Simulation summary

[mBJ] ordered Mg0.5Zn0.5Se [P3m1, no. 156]: hole conductivity effective mass (directional harmonic mean) = 0.596 m_e
[DFT-PBE] CrNbN2 [P-6m2, no. 187]: density of electronic states g(E) within roughly 0.2 eV on either side of the Fermi level = 0.641 states/eV per atom, mean Fermi velocity ⟨vF⟩ = 2.365 10⁵ m/s, spin polarization near the Fermi level = 40.94 %, maximum site-projected spin moment = 0.552 μ_B
[RPBE] B2 MnAu [Pm-3m, no. 221]: cell volume per atom = 17.1 Å3/atom
[PET-OMat-S (machine-learned potential)] AgCuAl4 [Cmmm, no. 65]: formation energy = 0.08 eV per atom
[DFT (r2SCAN)] Sc2Sb2S3Se3 [R3m], at 1 GPa: calculated lowest direct bandgap = 1.417 eV
[DFT-PBEsol] VNbSe4 [Cmmm, no. 65]: formation energy = -0.62 eV per atom
[HSE06+D3(BJ)] ordered AlTe0.25Se0.25S0.5 [P3m1, no. 156], +1.5% uniaxial deformation along [1-100], cell otherwise fixed: calculated energy gap = 1.01 eV
[DFT-PBEsol] TaV2WO8 [Cmm2] (remark: not the ground state): net magnetization = 0.23 Bohr magnetons per atom